Computed values

Calculations on gaseous MgHEt (name: ethylhydridomagnesium) with r²SCAN-D4//ωB97X-D3(BJ) (remark: not checked against measurements) yield a vertical IE of 8.24 eV and an adiabatic ionization energy (AIE) of 7.74 eV.
Calculations on gaseous RuOBr3 (name: tribromooxoruthenium) with PBE0-D3(BJ)//ωB97X-D3(BJ) (remark: not checked against measurements) yield a vertical IE of 9.34 eV, an adiabatic ionization energy (AIE) of 9.17 eV, an EA_v of 3.36 eV, an adiabatic electron affinity of 3.71 eV and an anion VDE of 3.86 eV.
With r²SCAN-D4//ωB97X-D3(BJ), we obtain for gaseous SiH2(OMe) (name: dihydrido(methoxo)silicon) (remark: not checked against measurements) a vertical IE of 8.15 eV, an adiabatic ionization energy (AIE) of 7.17 eV, an EA_v of 0.44 eV, an adiabatic electron affinity of 1.16 eV and an anion VDE of 1.83 eV.
Calculations on gaseous BCl3(OH2) (name: aquatrichloroboron) with CCSD(T)//ωB97X-D3(BJ) (remark: not checked against measurements) yield a vertical IE of 10.94 eV, an adiabatic ionization energy (AIE) of 10.35 eV, an EA (adiabatic, anion made up of loosely associated fragments) of 0.97 eV and a vertical detachment energy of the anion (weakly bound fragments) of 5.89 eV.
Calculations on gaseous CHF2OCH3 (name: difluoromethyl methyl ether) with CCSD(T)//ωB97X-D3(BJ) yield a vertical IE of 11.91 eV and an adiabatic ionization energy (AIE) of 11.15 eV.
With B2GP-PLYP-D3(BJ)//ωB97X-D3(BJ), we obtain for gaseous RhF(CO)2 (name: dicarbonylfluororhodium) (remark: not checked against measurements) a vertical IE of 9.89 eV, an adiabatic ionization energy (AIE) of 9.73 eV, an EA_v of 1.73 eV, an adiabatic electron affinity of 2.24 eV and an anion VDE of 2.77 eV.
With ωB97M-V//ωB97X-D3(BJ), we obtain for gaseous WO2I2 (name: diiododioxotungsten) (remark: not checked against measurements) a vertical IE of 10.14 eV, an adiabatic ionization energy (AIE) of 10.14 eV and an adiabatic electron affinity of 2.65 eV.
With r²SCAN-D4//ωB97X-D3(BJ), we obtain for gaseous TiCpCl2 (name: dichloro(cyclopentadienyl)titanium) (remark: not checked against measurements) a vertical IE of 7.60 eV, an adiabatic ionization energy (AIE) of 7.53 eV, an EA_v of 1.05 eV, an adiabatic electron affinity of 1.36 eV and an anion VDE of 1.63 eV.
Calculations on gaseous GeMe(OMe)3 (name: trimethoxy(methyl)germane) with ωB97M-V//ωB97X-D3(BJ) (remark: not checked against measurements) yield a vertical IE of 9.99 eV and an adiabatic ionization energy (AIE) of 9.22 eV.
Calculations on gaseous AsH(NHMe)2 (name: bis(methylamino)arsine) with CCSD(T)//ωB97X-D3(BJ) (remark: not checked against measurements) yield a vertical IE of 8.59 eV and an adiabatic ionization energy (AIE) of 7.97 eV.
Calculations on gaseous CF3NO (name: trifluoronitrosomethane) with ωB97M-V//ωB97X-D3(BJ) yield a vertical IE of 10.96 eV, an adiabatic ionization energy (AIE) of 9.85 eV and an adiabatic electron affinity of 1.79 eV.
With CCSD(T)//ωB97X-D3(BJ), we obtain for gaseous HfCl3(SMe) (name: trichloro(methanethiolato)hafnium) (remark: not checked against measurements) a vertical IE of 9.87 eV, an adiabatic ionization energy (AIE) of 9.30 eV, an EA_v of 0.42 eV, an adiabatic electron affinity of 1.01 eV and an anion VDE of 1.84 eV.
With CCSD(T)//ωB97X-D3(BJ), we obtain for gaseous TeCl(OiPr) (name: chloro(isopropoxo)tellurium) (remark: not checked against measurements) a vertical IE of 8.36 eV, an EA_v of 0.37 eV, an adiabatic electron affinity of 1.91 eV and an anion VDE of 3.30 eV.
Calculations on gaseous [CuF]2 (name: copper monofluoride dimer) with CCSD(T)//ωB97X-D3(BJ) yield a vertical IE of 9.50 eV.
With ωB97M-V//ωB97X-D3(BJ), we obtain for gaseous AlMe(Me-amd) (name: (N,N'-dimethylacetamidinato)(methyl)aluminium) (remark: not checked against measurements) a vertical IE of 5.80 eV, an adiabatic ionization energy (AIE) of 4.74 eV, an EA_v of 0.04 eV, an adiabatic electron affinity of 0.44 eV and an anion VDE of 0.77 eV.
Calculations on gaseous MoCl(NCMe) (name: (acetonitrile)chloromolybdenum) with r²SCAN-D4//ωB97X-D3(BJ) (remark: not checked against measurements; a ground state's spin is unsure) yield a vertical IE of 7.37 eV, an adiabatic ionization energy (AIE) of 6.88 eV, an EA_v of 0.26 eV and an adiabatic electron affinity of 0.91 eV.
Calculations on gaseous HfCl(OH)2 (name: chlorodihydroxohafnium) with r²SCAN-D4//ωB97X-D3(BJ) (remark: not checked against measurements) yield a vertical IE of 7.24 eV, an adiabatic ionization energy (AIE) of 6.92 eV, an EA_v of 0.44 eV, an adiabatic electron affinity of 0.62 eV and an anion VDE of 1.11 eV.
With PBE0-D3(BJ)//ωB97X-D3(BJ), we obtain for gaseous n-C3F7OCF=CF2 (name: perfluoro(propyl vinyl ether)) a vertical IE of 10.35 eV and an adiabatic ionization energy (AIE) of 9.27 eV.
Calculations on gaseous AsF (name: arsenic monofluoride) with PBE0-D3(BJ)//ωB97X-D3(BJ) (remark: not checked against measurements) yield a vertical IE of 9.50 eV, an adiabatic ionization energy (AIE) of 9.40 eV, an EA_v of 0.88 eV, an adiabatic electron affinity of 0.98 eV and an anion VDE of 1.07 eV.
With ωB97M-V//ωB97X-D3(BJ), we obtain for gaseous Si(OH)(OEt)2 (name: diethoxo(hydroxo)silicon) (remark: not checked against measurements) a vertical IE of 7.49 eV, an adiabatic ionization energy (AIE) of 5.93 eV, an EA_v of 0.56 eV, an adiabatic electron affinity of 1.56 eV and an anion VDE of 2.50 eV.
With CCSD(T)//ωB97X-D3(BJ), we obtain for gaseous AlMe(nBu) (name: butyl(methyl)aluminium) (remark: not checked against measurements) a vertical IE of 6.66 eV, an EA_v of 0.58 eV, an adiabatic electron affinity of 1.06 eV and an anion VDE of 1.28 eV.
Calculations on gaseous ZnEt(iBu) (name: ethyl(isobutyl)zinc) with PBE0-D3(BJ)//ωB97X-D3(BJ) yield a vertical IE of 8.30 eV.
Calculations on gaseous P(OH) (name: hydroxophosphorus) with r²SCAN-D4//ωB97X-D3(BJ) (remark: not checked against measurements) yield a vertical IE of 8.78 eV, an adiabatic ionization energy (AIE) of 8.59 eV, an EA_v of 0.39 eV, an adiabatic electron affinity of 0.52 eV and an anion VDE of 0.63 eV.
With r²SCAN-D4//ωB97X-D3(BJ), we obtain for gaseous IrH(PF3)4 (name: hydridotetrakis(trifluorophosphine)iridium) (remark: not checked against measurements) a vertical IE of 9.18 eV, an adiabatic ionization energy (AIE) of 8.11 eV, an adiabatic electron affinity of 1.03 eV and an anion VDE of 3.76 eV.